Calculations on BaAl2ZrO6 (space group No. 123) (under 10 GPa pressure) with LAK yield a volume of 10.2 Å³/atom.